Computed values

Within r2SCAN+rVV10, CsIn₁₁Ni₉Rb (space group No. 160) is found to have a volume of 21.0 Å³/atom.

Within HSEsol, GeHg₄Mg₁₁Te₁₆ (space group No. 21) is found to have a net magnetic moment of 0.00 μB/atom.

The (100) face of CuHf₃InIr₂Sb₂ (space group No. 44) was studied in DFT-r2SCAN, where its surface energy equals 1.83 J/m2.

Within DFT-r2SCAN, Ru2TiAl (space group Pmma) is found to have a density of 8.31 g/cm³, an energy above competing phases of 15 meV/atom, a cohesive energy of 6.03 eV/atom and a states at Fermi level of 0.55 per eV per atom.